First-principles data

Q: What does r2SCAN give for Ba2CoAl [R3m]?
A: The crystal density is 4.141 g/cm³, the ⟨d_NN⟩ is 2.921 angstrom, the cell parameter a is 4.290 angstrom, the unit cell dimension c is 27.22 angstrom and the Al-site bond length averaged over the 3 nearest neighbours is 2.477 angstrom.

Q: What does r2SCAN give for SnSiO4 [Pnc2]?
A: The crystal density is 5.952 g/cm³, the ⟨d_NN⟩ is 1.773 angstrom, the cell parameter a is 4.810 angstrom, the unit-cell edge length b is 4.479 angstrom, the unit cell dimension c is 5.459 angstrom and the Sn-site bond length averaged over the 6 nearest neighbours is 2.043 angstrom.